DFT results

With transition-state theory on optB88-vdW//r2SCAN+rVV10 (no better than guessing on published processes), we obtain for the initial uptake of MoCl5 after the inhibitor trimethoxy(propyl)silane (100 Pa; a full layer wherever it stays) on clean ruthenium (0001) versus OH-terminated amorphous SiO₂ (4.1 OH/nm²) (precursor at 10 Pa) (remark: r2SCAN+rVV10 missed its lab check on sticking probabilities; first steps on ideal surfaces, not a film's selectivity; one patch of a glass that a learned potential made; the slab has a lower form; this approach missed its lab check on selectivity; uptake on Ru(0001) may be too high; uptake on SiO2 may be too low) a log10 of the Ru(0001)/SiO₂ uptake rate ratio at 250 °C of 21.3, a log10 of the Ru(0001)/SiO₂ uptake rate ratio at 400 °C of 17.6 and a log10 of the Ru(0001)/SiO₂ uptake rate ratio at 550 °C of 1.0.